First-principles data

Within r2SCAN+rVV10, a gain peak (mostly the antisymmetric stretch of H bonded to B and Si) in the infrared difference spectrum (after less before, reacting groups only, field normal to the surface, 20 cm-1 line width) of the step B2H6(g) → BH3* + BH3(g) (at the two atoms of one dimer (bare Si and bare Si)) on (001)-oriented Si0.25Ge0.75 (2×1 surface, H-capped apart from the active site) (2.5 nm² cell) (remark: the product may have lower forms) is found to have a wave number (harmonic) of 1267 1/cm.

Within DD-PBE0 on HSE06 geometries, the Al(Hf)–Nb(Hf) center in monoclinic HfO2 (charge -1, spin 1/2, about C1 symmetry, nucleus: O with 1 Nb at 2.03 Å and 2 Hf at 2.08 to 2.10 Å, 2.03 Å from the atom with the most spin) is found to have a ¹⁷O isotropic hyperfine coupling constant of 2.48 MHz, a uniaxial hyperfine constant b of the oxygen-17 nucleus (A∥ = a + 2b) of -4.49 MHz, a ¹⁷O quadrupole coupling constant of 2.56 MHz and a net spin within the atom's Voronoi cell of 0.035 electrons.

Within HSE06, an O vacancy near the interface of amorphous Al2O3 on bixbyite In2O3(001) (7.2 Å into the bixbyite In2O3 from interface 2, at a site bonded to 4 In) (remark: one site in one model; one charge is only metastable; this method missed its lab check; includes rebonding) is found to have a vertical level above valence band of bixbyite In2O3 (charge +1 to +2) of 2.09 eV, a reorganisation energy released in charge state +2 after vertical charge transition from +1 of 0.67 eV and a configuration coordinate displacement ΔQ for the +2/+1 transition of 3.0 amu^½ Å.

Within optB88-vdW//rev-vdW-DF2, the decomposition of HCl* to Cl* and H* on the (011) surface of PtSi indexed with b < a < c, Si-terminated and precovered with 7.6 Pt per nm² (1.58 nm² cell) (remark: the same calculation in rev-vdW-DF2 missed its lab check on clean surfaces' barriers; the layer has a lower arrangement that the search missed; the saddle has no imaginary mode on a rigid slab; it binds differently on the clean surface) is found to have a transition-state destabilisation relative to the clean surface, both energies referenced to the gas (positive = less stable) of -0.29 eV.

the aqueous cleavage of the Al-N bond of Al(NH2)2(NH3)-NHAl(NH2)2(NH3) (a cluster model of AlN) by H3PO4 (3 further explicit waters, etchant at 1 mol/L, a path on which the metal first binds the new group) was studied in r2SCAN-D4/SMD//B3LYP-D4 (remark: this method missed its lab check; the change with temperature is unreliable; the metal has fewer neighbors than in many solids, so may react far more easily than its film; the metal may hold too few waters; ωB97M-V's barriers on metals are below measured ones; forms with a further bridge, which can be much lower, were left out), where its log10(k_Eyring/s⁻¹) per bond at 80 °C with 1 mol/L etchant equals 4.1 and its log10(k_Eyring/s⁻¹) per bond at 160 °C with 1 mol/L etchant equals 5.8.

a near-interface V_As plus Cl for Al2O3 on As-terminated In0.5Ga0.5As(001) (1.1 Å into the In0.5Ga0.5As from interface 1, the upper As-terminated (001) face of In0.5Ga0.5As against Al2O3) was studied in HISS (remark: one site in one model; not checked against measurements), where its passivation reaction energy relative to Cl2 molecules, with the Fermi level at In0.5Ga0.5As midgap (negative if exothermic) equals -2.83 eV and its energy of passivation by HCl with release of 1/2 H2 (exothermic if negative), Fermi level at mid-gap of In0.5Ga0.5As equals -1.81 eV.

Within rev-vdW-DF2 on r2SCAN+rVV10 geometries, one magnesium atom on an unsupported 1H-WSe2 monolayer with two neighbouring columns of selenium removed (remark: not checked against measurements; a trap on the path costs more to leave; leaving the opening costs more) is found to have a trans-sheet penetration energy barrier measured from the as-landed position of 1.60 eV.

An O atom (bonded to 1 Ga and 2 Zn; 3.49 Å from the defect) at interstitial H (charge -1; as H on metal; nearest metals Ga at 1.7 Å, In at 1.9 Å, In at 2.3 Å, Zn at 3.2 Å and Ga at 3.5 Å) in amorphous InGaZnO_x (In/Ga/Zn molar ratio 3/1/2) was studied in r²SCAN (remark: such values missed their lab check; a learned potential made the glass; usually not the lowest form at this charge), where its C_Q(¹⁷O) equals 4.22 MHz and its electric field gradient asymmetry parameter equals 0.20.

V_O + F near the interface of amorphous SiO2 on single-layer MoS2 (1.8 Å into the amorphous SiO2 from interface 1) was studied in TASK (remark: one site in one model; shallow levels aren't counted; includes a wider rearrangement of the stack), where its ground-state charge for an electron chemical potential at the VBM of monolayer MoS2 equals 1 e and its net charge of the most stable defect state when the Fermi level is aligned with the CBM of the MoS2 monolayer equals 0.00 e.

Within rev-vdW-DF2, the dissociation of adsorbed AlCl3 into adsorbed AlCl2 and Cl on AlCl-precovered Ir(111) (4.8 AlCl per nm²) (1.03 nm² cell) (remark: this method puts whole depositions too far uphill; an adsorbed state may be short-lived) is found to have a reaction energy relative to isolated adsorbed species, without coadsorbate interactions of 0.08 eV.

Within DD-PBE0 on HSE06 geometries, the N(O)–Zn(Al) center in alpha-Al2O3 (R-3c) (charge -1, spin 1/2, about C1 symmetry, nucleus: O with 4 Al at 1.85 to 1.99 Å, 2.63 Å from the atom with the most spin) is found to have a ¹⁷O isotropic hyperfine coupling constant of -11.9 MHz, a uniaxial hyperfine constant b of the oxygen-17 nucleus (A∥ = a + 2b) of -5.51 MHz, a ¹⁷O quadrupole coupling constant of 2.39 MHz and a net spin within the atom's Voronoi cell of 0.030 electrons.

Within PBEsol ΔSCF on r2SCAN+rVV10 geometries, a C atom (bonded to 2 H, C and S) of intact adsorbed EtSH on bixbyite In2O3 exposing an adsorbate-free (111) plane (coverage 0.56 per nm²) (remark: its lab check passed, but had no case like this; at best metastable, as a reacted form is lower) is found to have a C 1s binding energy (referenced to the vacuum level of the adsorbate-free surface, calibrated to one measured line) of 291.19 eV.

The recoil ejection of F from the surface of clean Ru(0001) surface after addition of 4.0 F/nm² (kick along the outward normal to the F atom, which has 3 F-Ru bonds to the surface and lies 0.01 Å below the highest atom, 0.76 nm² cell at 0 K) was studied in r2SCAN+rVV10 on r2SCAN geometries (remark: the same calculation in r2SCAN missed its lab check on differences between elements' cohesive energies), where its frozen-geometry removal energy E_rem of neutral F equals 4.23 eV.

An O atom (bonded to 2 In, 1 Ga and 1 Zn; 2.88 Å from the defect) at an O vacancy with one H 2.3 Å away (charge -1; as H on metal; the missing O was bonded to 3 In and 1 Ga; the metals nearest to the vacant site are In at 1.9 Å, In at 1.9 Å, Ga at 2.1 Å, In at 2.6 Å and Ga at 3.6 Å) in amorphous InGaZnO4 was studied in HSE06 on r2SCAN geometries (remark: such values missed their lab check; a learned potential made the glass; it may ionize in a larger cell; metals trap two of the electrons, and in HSE06 such forms are almost never as stable as charge +1), where its C_Q(¹⁷O) equals 3.43 MHz.

Within PBEsol on r2SCAN+rVV10 geometries, a freestanding (101)-oriented Hf0.5Zr0.5O2 thin film 8 cation layers thick, cut from the ferroelectric orthorhombic Pca2_1 phase (polar axis c, Hf and Zr in alternate planes, with 3 NH3 taken up on each face per 37 Å² cell) (remark: not checked against measurements; includes the effect of the field from its faces' net charge; the bare film is only metastable; it may have no barrier to the lower form; only metastable) is found to have an integral adsorption energy per NH3, starting from the uncovered film (negative for exothermic uptake) of -1.014 eV.

the W(110)/w-Al0.67Sc0.33N(0001)/W(110) capacitor in short circuit (8 cation planes thick, ordered alloy with zigzag chains of the rarer cation, bcc W strained to fit the film, abrupt single-domain model, with 1/3 N added for each outermost cation at its top interface, polarized toward the top interface) was studied in RPBE on r2SCAN+rVV10 geometries (remark: not checked against measurements; includes any change in the interface's reconstruction), where its excess-N formation energy E_f relative to the stoichiometric interface (μN from N2 at 0 K, uncorrected) equals -1.57 eV per N added.

tin-doped P6₃mc InN with 2.78% substitution on the indium sublattice (8.9×10²⁰ dopant atoms/cm³) (periodic array of neutral dopants, at the undoped r2SCAN lattice, no spin-orbit coupling) was studied in HSE06 on r2SCAN geometries (remark: not checked against measurements), where its free-electron density normalized to the dopant density (n/N_dop) equals 1 and its computed host Eg without dopants equals 0.660 eV.

Within optB88-vdW//rev-vdW-DF2, the splitting of surface-bound SiHI2 into adsorbed SiI2 and one hydrogen adatom on the silicon-terminated (110) face of Mo3Si precovered with 5.9 oxygen atoms per square nanometer (1.35 nm² cell) (remark: not checked against measurements; the layer rearranges into a higher form than its reference, and a lower one may exist; an adsorbed state may be short-lived) is found to have a reaction energy relative to isolated adsorbed species, without coadsorbate interactions of 0.55 eV.

The etch step CH2F2(g) → CH2F (on 1 P) + F (on 1 In) (CH2F2 breaking its C-F bond) on bare InP(110) surface (1.47 nm² cell) was studied in r2SCAN+rVV10, where its zero-point energy correction to the activation barrier, relative to the adsorbed state equals -0.05 eV, its ZPE(TS) − ZPE(separated reactants) equals -0.03 eV, its ZPVE correction to the adsorption energy before reaction equals 0.02 eV and its ΔZPE of reaction (separated reactants → product) equals -0.02 eV.

V_N near the a-Al2O3/a-Si3N4 interface (5.2 Å into the amorphous Si3N4 from interface 2, at a site bonded to 3 Si) was studied in HSE06 (remark: one site in one model; this method missed its lab check), where its isotropic Si-29 hyperfine coupling constant of the atom with the largest spin density, charge state +2 equals -520.0 MHz.

Within r2SCAN + harmonic transition-state theory, migration of the P interstitial in Al1 C1 Ti2 (P63/mmc) (in the fastest direction, within the (001) plane) (remark: not checked against measurements; most of the impurity would be trapped at vacancies, so a measured diffusivity would be lower) is found to have a log₁₀ D (D in m²/s) at 100 °C of -12.0, a log₁₀ D (D in m²/s) at 400 °C of -9.4, a log₁₀ D (D in m²/s) at 800 °C of -8.2, a diffusion activation energy Q (from the slope of the Arrhenius plot at 400 °C) of 0.43 eV and a log₁₀ of the diffusivity prefactor in m²/s at 400 °C of -6.2.

Within r2SCAN on HSE06 geometries, the F(O)–Zr(Y) center in bixbyite Y2O3 (charge -1, spin 1/2, on the Y site with 6 O at a mean 2.28 Å, about C1 symmetry, nucleus: Y with 6 O at 2.24 to 2.38 Å, 3.71 Å from the atom with the most spin) (remark: hardly checked against measurements for such a metal; the orbital term is left out, and may be large; the isotropic part lacks core polarization) is found to have a ⁸⁹Y isotropic hyperfine coupling constant of -18.4 MHz and a ⁸⁹Y dipolar hyperfine coupling constant T (A∥ = A_iso + 2T) of -3.08 MHz.

The Ga(Si)–P(C) center in 4H-SiC (P63mc) (in its lowest form at each charge) was studied in HSE06 (remark: not checked against measurements), where its lowest eigenvalue of the elastic dipole tensor in charge state 0 (positive for lattice expansion) equals 20.8 eV, its middle principal value of the elastic dipole tensor Pij at q = 0 (positive = expands the crystal) equals 23.3 eV and its highest principal component of the elastic dipole tensor, P_max (charge state 0, positive for expansion of the host) equals 23.3 eV.

Within harmonic transition-state theory on r2SCAN+rVV10//rev-vdW-DF2, the reaction I2* → 2 I* on Ni/Si-terminated NiSi(111) precovered with 13.0 O per nm² (1.16 nm² cell) (remark: the same calculation in rev-vdW-DF2 missed its lab check on clean surfaces' barriers; the layer has a lower arrangement that the search missed; the surface itself rearranges; counts from the reactant's rearranged layer; the top may be too high, as its layer is in a higher form than the reactant's; may include a further rebuilding of the surface; any barrier to entering the layer is left out; only an estimate, as no saddle converged) is found to have a log10 γ (reaction probability per gas-phase collision with the surface, no blocking by the layer, 300 °C) of 0.0.

polar orthorhombic HfO2 (space group 29) with cation-site Sc at 12.5% and compensating O vacancies on 3.12% of the O sublattice ((001) film at +2% biaxial strain, one quasi-random Hf28Sc4O62 cell, uniform polarization reversal through the tetragonal structure) was studied in LDA (remark: not checked against measurements; the tetragonal structure is distorted), where its energy barrier to polarisation reversal, ΔEb equals 76.6 meV per formula unit, its relative energy of the reversed state (initial state = 0, dopants not redistributed) equals 37.9 meV per formula unit and its c-axis spontaneous polarization, half the polarization change on switching equals 46.9 μC/cm².

Within ωB97M-V/C-PCM//B3LYP-D4, the aqueous cleavage of the Zr-O bond of ZrF3-OZr(OH)3 (a cluster model of ZrO2) by water (3 further explicit waters, in pure water, hydrolysis) (remark: this method missed its lab check; the metal has fewer neighbors than in many solids, so may react far more easily than its film; the metal may hold too few waters; ωB97M-V's barriers on metals are below measured ones; forms with a further bridge, which can be much lower, were left out) is found to have a largest free energy barrier at 25 °C measured from the reactants or any preceding minimum of 61.6 kJ/mol and a log10 of the per-bond transition state theory rate in s⁻¹ at 25 °C in pure H2O of 2.0.

the dissociation of adsorbed CH3N to adsorbed CH3 and N on Sc/Si-terminated ScSi(010) (unit cell with c < a < b) was studied in rev-vdW-DF2, where its length of the breaking C-N bond in the transition state equals 2.08 Å, its magnitude of the TS imaginary frequency with the slab atoms held fixed equals 545 1/cm, its q_ads(TS), net Bader charge equals -1.81 e and its E_ZPE(TS) − E_ZPE(IS) equals -0.11 eV.

Within HISS, a Vac(Zr) center in O4 Si1 Zr1 (I41/amd) (net spin 1 μB at charge -3 and 0 μB at charge -4) (remark: one charge is never the lowest (negative U); this method missed its lab check) is found to have a transition level ε(−4/−3) measured from the VBM of 2.50 eV and a transition level ε(−4/−3) measured down from the CBM of 4.92 eV.

A Fe(Al) center in wurtzite AlN (charge +2, 3 unpaired electrons, no free-carrier scattering, 1e20 defects/cm³, averaged over directions) was studied in r2SCAN + T-matrix and Boltzmann transport (remark: this method missed its lab check on dopants that give free carriers; the defect's scattering is probably a little low; leaves out scattering by the defect's spin or reorientation; rough, as its electronic state depends on the k-points; the force constants are rough), where its lattice thermal conductivity κL at 300 K including only the force-constant perturbation of the defect equals 140 W/(m·K).

A Zn(Ge) center in rutile GeO2 (P42/mnm) (charge -1, spin 1/2, about D2h symmetry, nucleus: O with 2 Ge at 1.84 to 1.87 Å and 1 Zn at 1.95 Å, 1.95 Å from the atom with the most spin, mean of 4 alike) was studied in HSE06, where its atomic p spin population ρp (PAW sphere) equals 0.153 electrons.

Randomly distributed Sb_Al substitutional defects in Al (Fm-3m) (12.0 per 100 lattice sites) was studied in r2SCAN on PBEsol geometries (remark: a cell changed shape, which a film might not allow), where its approximate relative contribution of aluminum to the PDOS at EF equals 77 % and its approximate relative contribution of antimony to the PDOS at EF equals 23 %.

Within LAK on r2SCAN+rVV10 geometries, 2H-MoS2 (P63/mmc) with Zr on 2% of the Mo sites (3.7×10²⁰ cm⁻³) (bulk layered crystal, periodic array of neutral dopants, at the undoped r2SCAN+rVV10 lattice, no spin-orbit coupling) (remark: not checked against measurements; its carriers just fill a band of the ordered array, and might be free in a random alloy) is found to have a K conduction valley energy referenced to the CBM in the undoped host of 0.038 eV and a Δ energy of the K conduction valley above the CBM, doped vs. undoped of 0.009 eV.